formula; space group; theory; remark; ΔEf [eV/atom]
CoInSn; P4/mbm; HSE06; doubtful: it includes the strain energy of another functional's geometry; 0.18
CoTaV; P4/nbm; TM; doubtful: it includes the strain energy of another functional's geometry; -0.12